1. Ga₃Al₃N₄As₂ (space group P3m1, #156), point defect Va_{Ga}⁰ (next to 4 N), 36-atom cell: r2SCAN mean outward shift of the defect site's first shell of neighbours 0.114 Å, largest shift of a host atom 0.657 Å
2. Na2MnSnO4 (space group P2/m), neutral O vacancy (next to 1 Mn, 3 Na and 2 Sn), 32-atom cell: PBEsol mean outward shift of the defect site's first shell of neighbours 0.018 Å, largest shift of a host atom 0.295 Å
3. SrCaMgPAs (space group Cmc2₁, #36), point defect Sr_{Ca}⁰, 60-atom cell: r2SCAN mean outward shift of the defect site's first shell of neighbours 0.051 Å, largest shift of a host atom 0.146 Å
4. Ru₅Pt (space group P6̄2m, #189), point defect Va_{Ru}⁰ (next to 3 Pt and 9 Ru), 36-atom cell: r2SCAN mean outward shift of the defect site's first shell of neighbours -0.023 Å, largest shift of a host atom 0.052 Å
5. Cd2Zn4STe5 (space group P1), neutral S-on-Te antisite (site 4 of 5), 24-atom cell: PBEsol mean outward shift of the defect site's first shell of neighbours -0.198 Å, largest shift of a host atom 0.229 Å
6. Hf₃NbS₈ (space group P3̄m1, #164), point defect Va_{S}⁰ (site 2 of 4), 36-atom cell: r²SCAN+D3(BJ) mean outward shift of the defect site's first shell of neighbours 0.400 Å, largest shift of a host atom 0.432 Å
7. RuCoNi₂Al₄ (space group P4/mmm, #123), point defect Ni_{Co}⁰, 32-atom cell: r2SCAN mean outward shift of the defect site's first shell of neighbours 0.013 Å, largest shift of a host atom 0.022 Å
8. Cs₂RbK₂CuSb₂ (space group R3̄m, #166), point defect Va_{Rb}⁰, 32-atom cell: r2SCAN mean outward shift of the defect site's first shell of neighbours -0.102 Å, largest shift of a host atom 0.305 Å